Calculated properties

1. Ca(HSeO$_4$)$_2$·H$_2$O in P2$_1$/c: r²SCAN+rVV10 Ca-site V$_{zz}$ -1.76 ×10²¹ V/m², asymmetry parameter of the electric field gradient at Ca 0.61, magnitude of e²qQ/h at the Ca site 1.74 MHz, maximum calcium nuclear quadrupole resonance (NQR) frequency 0.358 MHz
2. VNi$_{15}$Si$_4$ in P4/mmm: r2SCAN 3d-projected electron count per V site in the occupied bands 3.9, occupied V 3d band center relative to the Fermi level -3.17 eV, 3d-projected electron count per Ni site in the occupied bands 8.9, occupied Ni 3d band center relative to the Fermi level -2.38 eV, 3p-projected electron count per Si site in the occupied bands 3.0, occupied Si 3p band center relative to the Fermi level -5.26 eV